According to ωB97X-D3(BJ), the gas-phase reaction of TiI4 with HN(CH3)2 to form Ti(N(CH3)2)I3 by proton transfer and HI elimination has a Ti-N distance (new bond, first product) of 1.81 Å, a Mayer bond order of the new Ti-N bond in the first product of 1.28, a q_Ti (Hirshfeld, product 1) of 0.27 e, a H-I bond length in the second product (bond formed by the reaction) of 1.61 Å and a MBO of the newly formed H–I bond in product 2 of 0.99.
According to PBE0-D3(BJ), gaseous Ti(NMe2)3(OSiMe3) has a Ti-N bond distance, center to ligand of 1.890 Å, a Ti-O bond distance, center to ligand of 1.826 Å, an intrinsic atomic orbital partial charge on the central titanium of 1.37 e and a central-atom Ti charge from Bader charge analysis of 2.17 e.
At the ωB97X-D3(BJ) level, the gas-phase reaction of TiI4 with (CH3)2NNH2 to form Ti(CH3N(CH3)NH)I3 by proton transfer and HI elimination shows a Ti-N distance (new bond, first product) of 1.87 Å, a Mayer bond order of the new Ti-N bond in the first product of 1.61, a q_Ti (Hirshfeld, product 1) of 0.26 e, a H-I bond length in the second product (bond formed by the reaction) of 1.61 Å and a MBO of the newly formed H–I bond in product 2 of 0.99.
According to B3LYP-D4/C-PCM, the transition state in the aqueous cleavage of the Ti-N bond of Ti(NH2)3-NHTi(NH2)3 (a cluster model of a nitrogen-rich nitride of Ti) by water (3 further explicit waters, in pure water, hydrolysis; at this point: Ti-N breaks) has a Ti-N bond distance (bond to the leaving group) of 3.113 Å and a magnitude of the imaginary frequency ν‡ of 106 cm-1.
At the ωB97X-D3(BJ) level, gaseous Ti(NH2)⁻ (triplet, anion of: amidotitanium) shows a Ti–N interatomic distance of 1.988 Å.
According to ωB97X-D3(BJ), an intermediate of the gas-phase ligand exchange Ti(N(CH3)2)2Cl2 + AlH3 → TiH(N(CH3)2)Cl2 + AlH2(N(CH3)2) (2S+1 = 1, both reactant-side and product-side bonds present) has an interatomic distance R(Ti-N) for the bond cleaved during the reaction of 2.07 Å, a Mayer bond order (MBO) of the Ti–N bond cleaved during the reaction of 0.63, an interatomic distance R(Al-H) for the bond cleaved during the reaction of 1.68 Å, a Mayer bond order (MBO) of the Al–H bond cleaved during the reaction of 0.53, a Ti-H bond distance (bond that forms during the reaction) of 1.92 Å and a Mayer bond index of the Ti-H bond that the reaction creates of 0.42.
According to B3LYP-D4/C-PCM, the second transition state in the aqueous cleavage of the Ti-N bond of Ti(OH)3-NHTi(OH)3 (a cluster model of the oxidised surface of a nitride of Ti) by oxalic acid (3 further explicit waters, etchant at 1 mol/L, a path on which the metal first binds the new group; at this point: Ti-O forms) has a Ti-N bond distance (bond to the leaving group) of 2.130 Å, a magnitude of the imaginary frequency ν‡ of 61 cm-1, a length of the partially formed Ti-O bond of 3.167 Å and an angle of the bond being formed to the leaving-group bond of 90 deg.
According to ωB97X-D3(BJ), the reaction of TiBr$_{4}$ with N$_{2}$H$_{4}$ to form Ti(NH$_{2}$NH)Br$_{3}$ and HBr in the gas phase has a Ti-N distance (new bond, first product) of 1.83 Å, a Mayer bond order of the new Ti-N bond in the first product of 1.52, a q_Ti (Hirshfeld, product 1) of 0.34 e, a H-Br bond length in the second product (bond formed by the reaction) of 1.42 Å and a MBO of the newly formed H–Br bond in product 2 of 0.99.